Computed values

Cu3ZnGa (No. 63) by r2SCAN => EFG tensor eigenvalue Vzz for Zn -3.30 ×10²¹ V/m², zinc electric field gradient (EFG) asymmetry parameter 0.08, magnitude of CQ(Zn) 9.74 MHz, Zn NQR frequency ν_NQR (highest line) 2.92 MHz, EFG tensor eigenvalue Vzz for Ga -4.00 ×10²¹ V/m², gallium electric field gradient (EFG) asymmetry parameter 0.22
Nb2PtAu (Cmmm) by r2SCAN => EFG tensor eigenvalue Vzz for Nb 3.03 ×10²¹ V/m², niobium electric field gradient (EFG) asymmetry parameter 0.05, magnitude of CQ(Nb) 23.4 MHz, Nb NQR frequency ν_NQR (highest line) 3.91 MHz
Cs2BaU2Se7 (No. 139) by r2SCAN+rVV10 => EFG tensor eigenvalue Vzz for Cs 0.83 ×10²¹ V/m², cesium electric field gradient (EFG) asymmetry parameter 0.00, magnitude of CQ(Cs) 0.069 MHz, Cs NQR frequency ν_NQR (highest line) 0.015 MHz, EFG tensor eigenvalue Vzz for Ba -0.49 ×10²¹ V/m², barium electric field gradient (EFG) asymmetry parameter 0.00
BaBi2CuS4 (No. 63) by r2SCAN+rVV10 => EFG tensor eigenvalue Vzz for Ba -5.89 ×10²¹ V/m², barium electric field gradient (EFG) asymmetry parameter 0.41, magnitude of CQ(Ba) 33.6 MHz, Ba NQR frequency ν_NQR (highest line) 17.3 MHz, EFG tensor eigenvalue Vzz for Bi -47.0 ×10²¹ V/m², bismuth electric field gradient (EFG) asymmetry parameter 0.08